DFT results

HSE06 gives a phosphorus–magnesium defect pair (PC–MgSi) in 4H-silicon carbide (on the quasi-cubic site of C and the quasi-cubic site of Si, net spin 1 μB at charge 0 and 0 μB at charge -1) (remark: such energies were too low in their lab check) a vertical emission energy if radiative (electron capture at charge 0) of 1.87 eV, a vertical photoionization energy (electron release from charge -1) of 2.64 eV, a vertical emission energy if radiative (hole capture at charge -1) of 0.51 eV and a vertical photoionization energy (hole release from charge 0) of 1.27 eV. HSE06 predicts that In on P's site in zinc-blende InP (space group F-43m) (net spin 2 μB at charge 0 and 1 μB at charge -1) (remark: such energies were too low in their lab check) has a vertical emission energy if radiative (electron capture at charge 0) of 0.09 eV, a vertical photoionization energy (electron release from charge -1) of 0.59 eV, a vertical emission energy if radiative (hole capture at charge -1) of 0.75 eV and a vertical photoionization energy (hole release from charge 0) of 1.26 eV. HISS predicts that a hydrogen–calcium defect pair (Hᵢ–Ca(Al)) in wurtzite aluminum nitride (total spin moment of 1 μB in the +1 charge state and 0 μB in the 0 charge state) (remark: such values missed their lab check) has a vertical emission energy if radiative (electron capture at charge +1) of 4.73 eV, a vertical photoionization energy (electron release from charge 0) of 6.59 eV and a vertical photoionization energy (hole release from charge +1) of 1.88 eV. r2SCAN gives a hydrogen–carbon defect pair (Hᵢ–Cᵢ) in diamond (carbon) (total spin moment of 0 μB in the +1 charge state and 1 μB in the 0 charge state) (remark: such energies were too low in their lab check) a vertical emission energy if radiative (electron capture at charge +1) of 3.66 eV, a vertical photoionization energy (electron release from charge 0) of 3.88 eV, a vertical emission energy if radiative (hole capture at charge 0) of 0.48 eV and a vertical photoionization energy (hole release from charge +1) of 0.70 eV. HSE06 predicts that a vacancy–fluorine defect pair (VO–FO) in alpha-alumina (total spin moment of 1 μB in the +2 charge state and 0 μB in the +1 charge state) (remark: the pair isn't bound at some charges; such energies were too low in their lab check) has a vertical emission energy if radiative (electron capture at charge +2) of 2.87 eV, a vertical photoionization energy (electron release from charge +1) of 6.19 eV, a vertical emission energy if radiative (hole capture at charge +1) of 1.92 eV and a vertical photoionization energy (hole release from charge +2) of 5.24 eV. DD-r2SCAN predicts that lanthanum-site cobalt (CoLa) in A-type lanthanum oxide (total spin moment of 4 μB in the 0 charge state and 3 μB in the -1 charge state) (remark: such values missed their lab check) has a vertical emission energy if radiative (electron capture at charge 0) of 2.17 eV and a vertical photoionization energy (electron release from charge -1) of 4.83 eV. HISS predicts that La on Hf's site in HfO2 (space group Pca21) (net spin 3 μB at charge +2 and 2 μB at charge +1) (remark: the same atoms are lower as another defect; the spin is unsure; such values missed their lab check) has a vertical emission energy if radiative (electron capture at charge +2) of 4.69 eV and a vertical photoionization energy (hole release from charge +2) of 2.28 eV. DD-r2SCAN predicts that hafnium-site iron (FeHf) in HZO (space group Pc, no. 7) (total spin moment of 5 μB in the -1 charge state and 4 μB in the -2 charge state) (remark: the host also self-traps holes; such values missed their lab check) has a vertical emission energy if radiative (hole capture at charge -2) of 2.86 eV and a vertical photoionization energy (hole release from charge -1) of 4.88 eV. DD-r2SCAN gives a vacancy–zinc defect pair (VN–ZnGa) in wurtzite gallium nitride (space group P6₃mc, no. 186) (total spin moment of 0 μB in the +2 charge state and 1 μB in the +1 charge state) (remark: one charge is never the lowest (negative U); such values missed their lab check) a vertical emission energy if radiative (electron capture at charge +2) of 1.52 eV, a vertical photoionization energy (electron release from charge +1) of 3.40 eV, a vertical emission energy if radiative (hole capture at charge +1) of 0.29 eV and a vertical photoionization energy (hole release from charge +2) of 2.17 eV. r2SCAN predicts that gallium-site strontium (SrGa) in β-gallium oxide (space group C2/m, no. 12) (Ga sublattice position coordinated by 6 O atoms, mean separation 2.00 Å, total spin magnetization 2 μB (charge state +1), 1 μB (charge state 0), metastable state of the 0 defect) (remark: the same atoms are lower as another defect; one charge would lose its carrier to a band; such energies were too low in their lab check) has a vertical emission energy if radiative (electron capture at charge +1) of 2.29 eV. r2SCAN gives Sb on Si's site next to interstitial Si in diamond cubic Si (space group Fd-3m) (net spin 1 μB at charge +2 and 0 μB at charge +1) (remark: it has rearranged away from the named sites; the pair isn't bound at some charges; such energies were too low in their lab check) a vertical emission energy if radiative (electron capture at charge +2) of 0.58 eV and a vertical photoionization energy (hole release from charge +2) of 0.19 eV. HSE06 gives a vacancy–silver defect pair (VZn–AgZn) in wurtzite zinc oxide (space group P6₃mc, no. 186) (total spin moment of 1 μB in the 0 charge state and 0 μB in the -1 charge state) (remark: a lower electronic state was found; such energies were too low in their lab check) a vertical emission energy if radiative (electron capture at charge 0) of 0.93 eV, a vertical photoionization energy (electron release from charge -1) of 2.45 eV, a vertical emission energy if radiative (hole capture at charge -1) of 0.10 eV and a vertical photoionization energy (hole release from charge 0) of 1.61 eV. HSE06 predicts that Os on Ti's site in rutile TiO2 (space group P42/mnm) (net spin 2 μB at charge +2 and 3 μB at charge +1) (remark: depends on the cell's size; the host also self-traps holes; such energies were too low in their lab check) has a vertical emission energy if radiative (hole capture at charge +1) of 0.49 eV and a vertical photoionization energy (hole release from charge +2) of 2.18 eV. DD-r2SCAN gives the selenium self-interstitial (Seᵢ) in zinc-blende ZnSe (space group F4̄3m, no. 216) (total spin moment of 1 μB in the +1 charge state and 0 μB in the 0 charge state) (remark: such values missed their lab check) a vertical emission energy if radiative (electron capture at charge +1) of 1.86 eV, a vertical photoionization energy (electron release from charge 0) of 2.58 eV, a vertical emission energy if radiative (hole capture at charge 0) of 0.23 eV and a vertical photoionization energy (hole release from charge +1) of 0.95 eV. HISS gives As on Si's site next to C on O's site in alpha-quartz SiO2 (space group P3221) (net spin 0 μB at charge +1 and 1 μB at charge 0) (remark: it has rearranged away from the named sites; the same atoms are lower as another defect; such values missed their lab check) a vertical emission energy if radiative (electron capture at charge +1) of 3.86 eV, a vertical photoionization energy (electron release from charge 0) of 6.88 eV, a vertical emission energy if radiative (hole capture at charge 0) of 2.10 eV and a vertical photoionization energy (hole release from charge +1) of 5.11 eV. r2SCAN predicts that As on O's site in monoclinic ZrO2 (space group P21/c) (on the O site with 3 Zr neighbours at a mean 2.09 Å, net spin 1 μB at charge 0 and 0 μB at charge -1) (remark: it has rearranged away from the named sites; one charge is never the lowest (negative U); such energies were too low in their lab check) has a vertical emission energy if radiative (electron capture at charge 0) of 0.67 eV and a vertical photoionization energy (electron release from charge -1) of 2.34 eV.